First-principles data

Q: What does r2SCAN+rVV10 give for monoclinic (P21/c) Hf0.75Zr0.25O2 with Ti on 3.12% of the cation sites (stress-free, one quasi-random Hf23Zr8TiO64 cell)?
A: The mean Born dynamical charge of Ti is 5.09 e, the mean Born dynamical charge of Hf is 5.17 e, the mean Born dynamical charge of Zr is 5.25 e and the mean Born dynamical charge of O is -2.60 e.